First-principles data

* InGa3P3As [R3m]: PBEsol m_e* 0.07 mₑ
* Mg4Se2I3Br [Cm]: rVV10 (remark: doubtful) m_e* 0.38 mₑ
* indium(II) selenide [C2/m], -1.5% (100) biaxial strain, out-of-plane dimension fixed: TASK m_e* 0.27 mₑ [measured: unstrained InSe (phase not stated): electron mass 0.143 m_e]
* C26H8I2F14N2O4 [P-1]: LDA (remark: doubtful) m_e* 1.20 mₑ
* As4Se2S3 [C2/c]: LDA m_e* 0.53 mₑ
* ordered Hg0.25Zn0.75S [P3m1], +2% (0001) biaxial strain, out-of-plane dimension fixed: GLLB-SC m_e* 0.16 mₑ
* Cs2Cu2ZrTe4 [C222]: WC m_e* 0.60 mₑ
* LiIn5S4Se4 [P-42m], +1% uniaxial strain along [110]: PBEsol m_e* 0.14 mₑ
* LiTa3O8 [P2_1/c]: HSE06 m_e* 1.83 mₑ
* Mg3Cd3S4Se2 [P3m1], -3% biaxial strain in the (0001) plane: PBEsol m_e* 0.17 mₑ
* vacancy-ordered double perovskite cesium hexachloroplatinate(IV) [Fm-3m]: WC m_e* 0.87 mₑ
* LaFCl2 [R3m], pressurized to 8 GPa: r²SCAN+D3(BJ) (remark: doubtful: two programs disagree under rev-vdW-DF2) m_e* 1.07 mₑ
* MgPbZn2Se2S2 [Cm]: HISS+SOC m_e* 0.27 mₑ
* CuAl3As2Se2 [P-4m2]: r²SCAN (remark: doubtful) m_e* 0.44 mₑ
* C4Cl3CoO4Ge [R3], pressurized to 1.5 GPa: optB88-vdW m_e* 2.41 mₑ
* In6S2OSe6 [Imm2]: r²SCAN m_e* 0.19 mₑ
* C4H6N2O4 [P-1], at 2 GPa: LDA m_e* 4.59 mₑ
* α-cristobalite silicon(IV) oxide, strained +4.5% in shear between [001] and [100]: sX-LDA m_e* 0.55 mₑ [measured: SiO2 (amorphous): electron mass 0.5 m_e (film, tunnelling effective mass, thermally grown thin oxide, Fowler-Nordheim tunnelling)]
* WMoSSe3 [P2_1/m], pressurized to 1 GPa: rev-vdW-DF2 (remark: doubtful) m_e* 0.78 mₑ
* bismuth selenide iodide [P2_1/m]: LDA (VWN) m_e* 0.22 mₑ
* RbKCdO2 [I4mm], (001) biaxial strain, ε = +1.5%: r²SCAN m_e* 0.70 mₑ
* BaAg2TiTeS2Se [P1]: HSE06 m_e* 1.49 mₑ
* ordered GaTe0.5S0.5 [R3m], under uniaxial strain of -2% in the [1-100] direction: HSE06+D3 m_e* 0.20 mₑ
* magnesium gallium sulfide [R3m]: r²SCAN m_e* 0.14 mₑ